DFT results

Task: estimate the optB88-vdW//rev-vdW-DF2 result for *CH2CH → *CH2C + *H on the Co/Si-terminated CoSi2(110) facet (remark: not checked against measurements).
Answer: reaction energy (each species adsorbed separately) 0.64 eV